DFT results

| compound | symmetry | system | theory | result |
|---|---|---|---|---|
| Hf4AlC2As | P-6m2 | using the Hf4SnC2As cell parameters | DFT (PBEsol) | density of states N(E) averaged over approximately EF ± 0.2 eV 0.430 states/eV per atom |
| OsSn2 | I4/mcm | uniaxial [100] strain of -3% | DFT (r2SCAN) | density of states N(E) averaged over approximately EF ± 0.2 eV 0.628 states/eV per atom; E(ε) − E(0) 11.78 meV per atom; tension-positive uniaxial stress -6.562 GPa |
| SrAu2Al2 | P4/nmm | - | DFT (PBEsol) | density of states N(E) averaged over approximately EF ± 0.2 eV 0.436 states/eV per atom |
| NiAs-type NbS | - | uniaxial [1-100] strain of -3% | DFT (r2SCAN) | density of states N(E) averaged over approximately EF ± 0.2 eV 0.643 states/eV per atom; mean carrier speed at the Fermi energy 5.451 10⁵ m/s; E(ε) − E(0) 7.557 meV per atom; tension-positive uniaxial stress -5.371 GPa |